DFT results

Q: What does transition-state theory on rev-vdW-DF2//r2SCAN+rVV10 (no better than guessing on published processes) give for the initial uptake of Mo(CO)6 after the inhibitor benzotriazole (100 Pa; a full layer wherever it stays) on clean Mo(110) vs. amorphous SiO₂ with 4.1 OH/nm² (precursor pressure at the surface 10 Pa) (remark: this method missed its lab check on sticking probabilities; first steps on ideal surfaces, not a film's selectivity; one patch of a glass that a learned potential made; the slab has a lower form; this approach missed its lab check on selectivity; uptake on Mo(110) is rough; uptake on SiO2 may be too low)?
A: The log10 of the ratio of the uptake rate on Mo(110) to that on SiO₂ at 150 °C is 15.4.